Calculated properties

- beryllium indium aluminum selenide BeInAlSe4 (No. 82): r2SCAN hole conductivity effective mass (directional harmonic mean) 0.450 m0
- AgAlSeTe (Cc): PBEsol hole conductivity effective mass (directional harmonic mean) 0.250 m0, Hill shear modulus 17.98 GPa, Hill Young's modulus EH 48.67 GPa, maximum zone-centre vibrational frequency of the computational cell 344.5 cm^-1, Voigt-Reuss-Hill Poisson ratio ν_VRH 0.353, polycrystalline longitudinal sound velocity 3.872 km/s
- cesium rubidium mercury oxide CsRbHgO2 (No. 107): PBEsol hole conductivity effective mass (directional harmonic mean) 1.709 m0, Hill shear modulus 10.28 GPa, Hill Young's modulus EH 27.23 GPa, C11 31.90 GPa, C12 15.98 GPa
- magnesium cadmium zinc telluride Mg2CdZnTe4 (No. 111): r2SCAN hole conductivity effective mass (directional harmonic mean) 0.340 m0
- SnZrS2Se2 (No. 44): MS0 hole conductivity effective mass (directional harmonic mean) 0.370 m0
- Sr4GeS5 (No. 139): r2SCAN hole conductivity effective mass (directional harmonic mean) 0.271 m0
- Nb-Ru-Ni-Sn compound Nb2RuNiSn2 (No. 122): r2SCAN hole conductivity effective mass (directional harmonic mean) 0.453 m0
- KRbSnCl6 (P3m1): r2SCAN+rVV10 (remark: doubtful) hole conductivity effective mass (directional harmonic mean) 1.504 m0
- Pb5HgS6 (P-3m1): MGGAC hole conductivity effective mass (directional harmonic mean) 0.274 m0
- InAlN2 (P3m1), +0.5% uniaxial strain along [0001]: LAK hole conductivity effective mass (directional harmonic mean) 0.531 m0, strain energy per atom 0.273 meV atom⁻¹, uniaxial tensile stress (negative in compression) 1.521 GPa
- CsYBiH (P3m1): HSE06 (remark: doubtful) hole conductivity effective mass (directional harmonic mean) 3.630 m0
- Al2AsSb (I-42d): PBEsol hole conductivity effective mass (directional harmonic mean) 0.232 m0, Hill shear modulus 33.62 GPa, Hill Young's modulus EH 85.44 GPa, C11 93.04 GPa, C12 46.60 GPa, C13 46.94 GPa
- ScTaO4 (I41/amd): r2SCAN hole conductivity effective mass (directional harmonic mean) 1.799 m0
- MgRbN3O6 (No. 146): LDA (remark: doubtful) hole conductivity effective mass (directional harmonic mean) 3.487 m0
- calcium vanadium oxide Ca3VO4 (No. 13): PBEsol hole conductivity effective mass (directional harmonic mean) 3.082 m0, Hill shear modulus 86.19 GPa, Hill Young's modulus EH 212.5 GPa, maximum spin magnetic moment on a single atom 2.114 Bohr magnetons, Voigt-Reuss-Hill Poisson ratio ν_VRH 0.233
- BVO4 (No. 141): mBJ hole conductivity effective mass (directional harmonic mean) 2.164 m0
- ScYNiSiO6 (No. 146): r2SCAN hole conductivity effective mass (directional harmonic mean) 3.774 m0, maximum zone-centre vibrational frequency of the computational cell 767.4 cm^-1, maximum spin magnetic moment on a single atom 1.673 Bohr magnetons, mixing enthalpy with respect to R-3 NiY2SiO6 and R-3 NiSc2SiO6 8.148 meV atom⁻¹
- YIn3Sb2Te6 (No. 8): N12-SX hole conductivity effective mass (directional harmonic mean) 0.783 m0, mixing enthalpy with respect to R3m InYTe2 and R3m InSbTe2 0.207 meV atom⁻¹
- zirconium niobium oxide ZrNb3O6 (No. 148): r2SCAN hole conductivity effective mass (directional harmonic mean) 2.685 m0
- ZnAg2SiSe3S (No. 1): r2SCAN hole conductivity effective mass (directional harmonic mean) 0.877 m0, maximum zone-centre vibrational frequency of the computational cell 466.0 cm^-1, mixing enthalpy with respect to I-4 Ag2ZnSiSe4 and I-4 Ag2ZnSiS4 2.643 meV atom⁻¹
- ordered GaSe0.25S0.75 (No. 8): LDA hole conductivity effective mass (directional harmonic mean) 0.306 m0
- Sr2IrH5 (I4mm): r2SCAN hole conductivity effective mass (directional harmonic mean) 1.094 m0
- K2Cs2H3Br (No. 47): LDA (remark: doubtful) hole conductivity effective mass (directional harmonic mean) 1.320 m0
- Pb4Br4I3Cl (No. 8): HSE06 (remark: doubtful) hole conductivity effective mass (directional harmonic mean) 1.590 m0
- Lu4Se3O4 (No. 38): PBEsol (remark: doubtful) hole conductivity effective mass (directional harmonic mean) 0.148 m0
- cesium lead zinc telluride Cs2PbZn2Te4 (No. 12): BLYP (remark: doubtful) hole conductivity effective mass (directional harmonic mean) 0.919 m0
- Ca3MgPNI2 (Pm): TM (remark: doubtful) hole conductivity effective mass (directional harmonic mean) 0.691 m0
- MnRb2F5Br (No. 107): PBEsol+U hole conductivity effective mass (directional harmonic mean) 1.597 m0, maximum spin magnetic moment on a single atom 3.039 Bohr magnetons
- Rb2TlInBr4 (P2/m): r2SCAN (remark: doubtful) hole conductivity effective mass (directional harmonic mean) 2.359 m0
- BaLa2O4 (Fd-3m): r2SCAN+D4 hole conductivity effective mass (directional harmonic mean) 1.342 m0
- Ac2SeSBr2 (P-4m2): HLE17 (remark: doubtful) hole conductivity effective mass (directional harmonic mean) 1.040 m0
- yttrium lutetium indium fluoride YLuInF7 (No. 38): r2SCAN hole conductivity effective mass (directional harmonic mean) 3.865 m0